When intermetallic ScNbFe₂ (P4/mmm, tetragonal) is calculated with r²SCAN, the mean spins by Hirshfeld partitioning (Fe) is 1.28 μB.

We ran r²SCAN on vanadium chromium boride (V₂CrB₂) (P4/mbm, tetragonal) and found that its mean spins by Hirshfeld partitioning (Cr) is 0.69 μB.

When intermetallic Ti₂FePd (P4/mmm, tetragonal) is calculated with r²SCAN, the mean spins by Hirshfeld partitioning (Fe) is 1.74 μB.

We ran r²SCAN on intermetallic Hf₃Fe₂In (P4/mmm, tetragonal) and found that its mean spins by Hirshfeld partitioning (Fe) is 1.51 μB.

We ran r²SCAN on FeCoAlSi (F-43m) (remark: The state that began with all its spins parallel has moments of quite other sizes, and lies 19 meV per spin above this order in r2SCAN, which is far less than in the model. So its spins don't follow the model, and none of these values can be relied on) and found that its mean spins by Hirshfeld partitioning (Fe) is 0.66 μB.